Calculated properties

At the r2SCAN meta-GGA level, CoRh2Pt9 in P4/mmm shows a K0 of 256 GPa.